Computed values

vapor-phase conversion of WO2Cl2 and CH3 into WO2Cl and CH3Cl by an abstraction mechanism by PW6B95-D3(BJ)//ωB97X-D3(BJ) (remark: the same calculation in ωB97M-V missed its lab check on activation energies; the saddle lies below the separated products; strong spin-orbit coupling is left out) -> activation enthalpy ΔH‡ at 298 K for the doublet pathway from isolated reactants 50.1 kJ/mol
(CH3)2NNH2 coadsorbed with EtCp on Ru(0001) (EtCp preadsorbed at 1.9 nm⁻²), surface cell area 1.59 nm² by RPBE//rev-vdW-DF2 (remark: the same calculation in rev-vdW-DF2 missed its lab check on clean surfaces; the clean surface's cell may differ in width) -> ΔE_ads relative to the clean surface (positive = weaker adsorption) 0.81 eV
CH3F on the (110) surface of molybdenum by optB88-vdW//rev-vdW-DF2 (remark: the same calculation in rev-vdW-DF2 missed its lab check on binding energies) -> adsorption free energy in the harmonic approximation at 200 °C and 10 Pa 0.66 eV, adsorption free energy in the harmonic approximation at 300 °C and 10 Pa 0.86 eV, adsorption free energy in the harmonic approximation at 400 °C and 10 Pa 1.06 eV
non-crystalline Ga-Zn oxide of metal composition Ga:Zn = 1:1, O atom (neighbours Ga at 1.91 Å (which has 4 O), Zn at 1.96 Å (3 O), Zn at 2.07 Å (4 O), Zn at 2.14 Å (4 O); 3.06 Å from the defect) at an O vacancy holding one H (charge -1; as H on metal; the missing O was bonded to 1 Ga and 3 Zn; nearest metals Ga at 1.5 Å, Zn at 1.7 Å, Zn at 1.8 Å, Zn at 2.0 Å and Ga at 3.3 Å) by LAK on r²SCAN geometries (remark: such values missed their lab check; a learned potential made the glass; metals trap two of the electrons, and in HSE06 such forms are almost never as stable as charge +1) -> ¹⁷O quadrupole coupling constant (C_Q) 1.63 MHz, quadrupolar asymmetry parameter ηQ 0.35
manganese cluster (n = 2) on a bare GaN(10-10) substrate, most stable structure located, not reacted with the substrate by HSE06+D3(BJ)//r²SCAN+rVV10 (remark: the same calculation in r2SCAN+rVV10 missed its lab check) -> energy per atom to break the cluster up completely into isolated adatoms on the surface -0.01 eV, E_(N−1) + E1 − EN (adsorbed clusters and isolated adatom) -0.02 eV, average energy per atom needed to remove all atoms of the cluster from the surface to vacuum as free atoms 2.23 eV
clean Cu(111), reaction Ru(tmm)(CO)3 → Ru(tmm)(CO)2* + CO* (Ru(tmm)(CO)3 = tricarbonyl(trimethylenemethane)ruthenium) at a full inhibitor layer of benzenethiol (bound by PhSH → C6H5S* + ½ H2; 5.4 per nm²), less one molecule per cell,, 1.48 nm² supercell by r²SCAN+rVV10 (remark: not checked against measurements; a higher saddle may lie on the way; a lower path may exist; the inhibitors move aside, over an unknown barrier) -> transition-state energy relative to the separated reactants 2.90 eV, surface reaction barrier starting from the adsorbed state 3.34 eV, shift of the transition-state energy by the inhibitor, inhibited less uninhibited surface, each at its best site 3.65 eV
interstitial H in amorphous Ga-Zn oxide (Ga:Zn = 5:1), 174-atom sample no. 4 by r²SCAN + transition-state theory (remark: a learned potential made the glass; the activation energy is too high, to judge by measurements) -> log D (base 10, D in cm²/s) for the +1 charge state at 100 °C -21.5, log D (base 10, D in cm²/s) for the +1 charge state at 200 °C -17.1, log D (base 10, D in cm²/s) for the +1 charge state at 300 °C -14.2, log D (base 10, D in cm²/s) for the +1 charge state at 400 °C -12.2
gaseous GeHI, name: iodogermylene by ωB97M-V//ωB97X-D3(BJ) -> I 5p component of the MO emptied upon vertical ionization 58 %, Ge 4p component of the MO emptied upon vertical ionization 19 %, H 1s component of the MO emptied upon vertical ionization 11 %, Ge 4s component of the MO emptied upon vertical ionization 10 %, root-mean-square orbital radius r_rms of the electron removed by vertical ionization 2.1 Å
amorphous InGaZnO4 generated with a cooling rate of 270 K/ps, Ga atom (bonded to 4 O; 3.67 Å from the defect) at interstitial H (charge -1; as a hydroxyl; nearest metals Ga at 2.4 Å, In at 2.6 Å, In at 2.6 Å, Zn at 3.0 Å and Ga at 3.2 Å) by DFT-r2SCAN (remark: such values missed their lab check; a learned potential made the glass; it may ionize in a larger cell; metals trap two of the electrons, and in HSE06 such forms are almost never as stable as charge +1; includes a lasting rearrangement of the glass) -> nuclear quadrupole coupling constant C_Q of ⁷¹Ga -10.0 MHz, quadrupolar asymmetry parameter ηQ 0.89
the reaction CHOH* → CH* + OH* on Si-terminated tetragonal WSi2(112) by rev-vdW-DF2 (remark: this method missed its lab check; the surface itself rearranges) -> transition-state energy relative to the adsorbed reactant 0.53 eV
the reaction SiCl4* → SiCl3* + Cl* on Si-terminated Mo5Si3(110) by harmonic transition-state theory on rev-vdW-DF2 (remark: this method missed its lab check on barriers) -> log10 of the forward rate coefficient in s⁻¹ at 200 °C 6.7, log10 of the forward rate coefficient in s⁻¹ at 300 °C 7.7, log10 of the forward rate coefficient in s⁻¹ at 400 °C 8.4, log10 of the reverse reaction rate per site in s⁻¹ at unit coverages and 300 °C -5.8, log10 of the reaction probability per incident gas molecule at 300 °C -4.9
Co (P63/mmc), decohesion at a (0001) layer of interstitial hydrogen atoms, H coverage 4.78 atoms nm⁻² or 1 per 4 primitive 1×1 cells, no net cell charge, cleavage through a 1.98 Å interlayer gap by DFT-PBEsol (remark: not checked against measurements) -> change in unrelaxed cleavage energy per H atom with respect to the pristine crystal -0.61 eV, ideal cleavage strength (rigid separation) 34.7 GPa, peak traction change Δσ_max/σ_max,0 relative to the pure crystal -4.5 %